Calculated properties

Crystal  Symmetry  Case  Theory  Remark  ¹⁷O NQCC [MHz]  net unpaired spin inside the atomic Voronoi polyhedron [electrons]
alpha-quartz SiO2  P3221  C on O's site next to C on Si's site, charge -1, spin 1/2, about C1 symmetry, nucleus: O with 2 Si at 1.60 to 1.63 Å, 2.84 Å from the atom with the most spin  r²SCAN on HSE06 geometries  this charge is never the stable one  -5.11  0.025